When an O atom (bonded to 1 In, 1 Ga and 2 Zn; 2.53 Å from the defect) at an O vacancy holding one H (charge +1; as H on metal; the missing O was bonded to 2 Ga and 1 Zn; nearest metals Ga at 1.8 Å, Zn at 2.0 Å, Ga at 2.7 Å, Zn at 3.1 Å and Zn at 3.6 Å) in amorphous InGaZnO4 of low density (5.24 g/cm³) is calculated with HSE06 on r2SCAN geometries (remark: such values missed their lab check; a learned potential made the glass; the sign means little, as η is near 1), the C_Q(¹⁷O) is -1.05 MHz.